Computed values

Os4CdB4Pb in Cmmm / GGA-PBE / formation enthalpy: 0.30 eV per atom
Ga2 In1 Sb3 in No. 146 / GGA-PBEsol / formation enthalpy: -0.08 eV per atom
Hf1 Mo1 Se2 Te2 in No. 10 / rVV10 / formation enthalpy: -0.57 eV per atom
Be2Zn3Se2Te3 in R3m / GGA-PBE / formation enthalpy: -0.49 eV per atom
Ge1 Hf1 Si1 Zr1 in No. 6 / r2SCAN+rVV10 (remark: doubtful: it includes the strain energy of another functional's geometry) / formation enthalpy: -0.87 eV per atom
Ge4 Pb1 Si3 in No. 6 / r²SCAN (remark: doubtful: it includes the strain energy of another functional's geometry) / formation enthalpy: 0.18 eV per atom
Hf2 S10 V2 Zr1 in No. 160 / GGA-PBE (remark: doubtful: it includes the strain energy of another functional's geometry) / formation enthalpy: -1.03 eV per atom
Ge5 Sn3 in No. 6 / GGA-PBE (remark: doubtful: it includes the strain energy of another functional's geometry) / formation enthalpy: 0.09 eV per atom
Au1 In2 Sn2 in No. 139 / rSCAN (remark: doubtful: it includes the strain energy of another functional's geometry) / formation enthalpy: 0.05 eV per atom
B4 Ga1 N3 P2 in No. 160 / PET-OMAD-S (machine-learned potential) / formation enthalpy: -0.42 eV per atom
1T-platinum ditelluride / MACE-MPA-0 (machine-learned potential) (remark: doubtful: it includes the strain energy of another functional's geometry) / formation enthalpy: -0.41 eV per atom [measured: formation enthalpy = -14 kcal/mol (298 K)]
cuprous aluminum tetrachloride (CuAlCl$_{4}$) in No. 10 / optB88-vdW (remark: doubtful: it includes the strain energy of another functional's geometry) / formation enthalpy: -1.32 eV per atom
Li1 Na1 Nb1 O6 Sb1 in No. 146 / GGA-PBE / formation enthalpy: -2.03 eV per atom
AlIn3O6 in R3 / GGA-PBEsol / formation enthalpy: -1.99 eV per atom
Ga2 Se1 Te1 in No. 160 / LDA / formation enthalpy: -0.42 eV per atom
Al2 N1 P1 in No. 31 / PBE+D3(BJ) / formation enthalpy: -0.81 eV per atom
P1 Ti2 in No. 189 / AM05 (remark: doubtful: it includes the strain energy of another functional's geometry) / formation enthalpy: -1.16 eV per atom
Rb3NbO8 in I-42m / r²SCAN (remark: doubtful: it includes the strain energy of another functional's geometry) / formation enthalpy: -1.57 eV per atom
ScLaSi2O7 in C2 / GGA-PBE / formation enthalpy: -3.11 eV per atom
Nb1 O8 V2 W1 in No. 47 / GGA-PBE / formation enthalpy: -2.25 eV per atom
O2 Sn1 Zn1 in No. 99 / LAK (remark: doubtful: it includes the strain energy of another functional's geometry) / formation enthalpy: -1.38 eV per atom
CuAu-I ordered InGaAs2 in P-4m2 / PET-MAD-S 1.6 (machine-learned potential) / formation enthalpy: -0.39 eV per atom
Fe3 Pd1 Pt3 in No. 146 / GGA-PBEsol / formation enthalpy: -0.12 eV per atom
Fe4Nb4Si7 in I4/mmm / GGA-PBE / formation enthalpy: -0.61 eV per atom